Formula, Space group, Functional, Result, lab value
tin triphosphide (SnP3), "R-3m, #166", r²SCAN, net magnetization 0.0 Bohr magnetons per atom, -
Zn2CaP2, "P-3m1, #164", r²SCAN, crystal density 4.07 g/cm^3, -
BiPd, "Cm, #8", r²SCAN, ΔEf -0.3 eV atom⁻¹, -
B1 potassium chloride, -, r2SCAN+rVV10, crystal density 2.04 g/cm^3; E_coh 3.41 eV atom⁻¹, "density 2 g/cm³ (sylvite, specific gravity, rounded), cohesive energy 3.24 eV per atom"